Calculations on CaPbF4 [P4/mmm] with PBEsol yield a volume of 15.2 Å³/atom.
Calculations on NbCoNiSi2 [I-4m2] with HSE12 (remark: doubtful; without LO-TO splitting) yield a top optical phonon of 556 cm-1.
With HSE06, we obtain for AgAuAlGaSe4 [I-4] a hole mass (harmonic mean over directions) of 0.327 m_e.
With PBEsol, we obtain for Mg2HgP2 [P3m1] (remark: without LO-TO splitting) a top optical phonon of 300 cm-1.
With LDA, we obtain for MoRuIrO6 [P3m1] (biaxially strained by +1% in the (0001) plane, cell otherwise fixed) a net moment of 0.20 μB/atom.
Calculations on Nb8Ni3Ru [C2/m] with r²SCAN yield a density of states within about 0.4 eV of the Fermi level of 0.950 states/eV per atom.
With PBEsol, we obtain for Be2Sn2P3As [C2] (biaxially strained by +2.4% in the (001) plane, cell otherwise fixed) (remark: doubtful) a static permittivity of 14.1.
Calculations on BaSrBiBr [R-3m] with PBEsol yield a bulk modulus of 26 GPa.